First-principles data

formula  space group  method  result
Ti2Rh2BiSb  Pm  r²SCAN  ratio of bulk to shear moduli (K/G) 2.72; longitudinal wave speed cL 4.92 km s⁻¹; transverse wave speed cT 2.44 km s⁻¹; average sound velocity 2.74 km s⁻¹; Debye characteristic temperature 303 K; minimum phonon thermal conductivity 0.75 W m-1 K-1
Ti5SiB2  I4/mcm  r²SCAN  modulus of elasticity in shear 104 GPa; Young's modulus of elasticity 258 GPa; Poisson ratio 0.24; density 4.47 g/cm^3; bulk modulus 162 GPa; universal anisotropy index A^U 0.13
MgMnAu₄Al₂  R3̄m  r²SCAN  ⟨V_Bader⟩(Mg) 5.3 Å³; ⟨V_Bader⟩(Mn) 10.9 Å³; ⟨V_Bader⟩(Au) 24.6 Å³; ⟨V_Bader⟩(Al) 8.1 Å³
AgNb₂Te₄  Pm  r²SCAN+rVV10  interband imaginary permittivity ε″ at 3 eV 12; interband imaginary permittivity ε″ at 5 eV 11
Tl₅Br₂Cl₃  C2/m  r²SCAN+rVV10  energy separation ΔE to the next valence band 0.57 eV
CaCu2Ge2  I4/mmm  r²SCAN  shortest Cu–Ge distance 2.43 Å; shortest Ca–Ge distance 3.16 Å
Y₆SnBi₂Te₃  C2/m  r²SCAN+rVV10  bare Drude plasma energy 3.78 eV; lowest bulk plasmon energy 15.32 eV; solar absorptivity of the opaque material 62 %; T_vis of a 10 nm film 41 %; width of the photon-energy range with hyperbolic dispersion 0.00 eV; mean imaginary part of the interband dielectric function from 800 to 2500 nm 3.0
C₁₁H₁₂O₄  P1̄  r²SCAN+rVV10  ⟨V_Bader⟩(C) 8.1 Å³; ⟨V_Bader⟩(H) 6.4 Å³; ⟨V_Bader⟩(O) 14.9 Å³
Na2AuInCl6  P1  r²SCAN+rVV10  theoretical direct band gap 3.47 eV; theoretical energy gap including spin-orbit interaction 2.82 eV
VNiRuGe  I4̄m2  r²SCAN  mean net atomic charge of V from Bader analysis 1.11 e; mean net atomic charge of Ni from Bader analysis -0.24 e; mean net atomic charge of Ru from Bader analysis -0.75 e; mean net atomic charge of Ge from Bader analysis -0.12 e
PdGaAl  F4̄3m  r²SCAN  ΔHf -0.54 eV per atom
Sc₂Rh₅ZnB₂  P4/mbm  r²SCAN  ΔHf -0.89 eV per atom